First-principles data

Compound, System, Functional, Isotropic ¹⁴N hyperfine coupling a [MHz], Axial ¹⁴N hyperfine coupling b (A∥ = a + 2b) [MHz], Quadrupole coupling eQVzz/h of ¹⁴N [MHz], Field-gradient asymmetry η, Net spin on the atom (in its Voronoi cell) [electrons], Net s spin on the atom (in its PAW sphere) [electrons]
beta-Si₃N₄, "Al substituting for Si paired with C substituting for Si, charge 0, spin 1/2, about C1 symmetry, nucleus: N with 3 Si at 1.74 to 1.75 Å, 2.82 Å from the atom with the most spin", HSE, 5.03, 3.06, -2.01, 0.19, 0.052, 0.002